{"compound": "Li₅MnI₈", "space_group": "Cmmm", "method": "r2SCAN+U+rVV10", "closest Mn–I contact distance [Å]": 2.80, "closest Li–I contact distance [Å]": 2.90}